Computed values

DFT (PBE) gives AuNiSb2 (No. 164) a formation energy of -0.17 eV atom⁻¹.
DFT (PBE) predicts that CsKZnS2O6 (No. 160) has an average electron effective mass of 0.53 mₑ.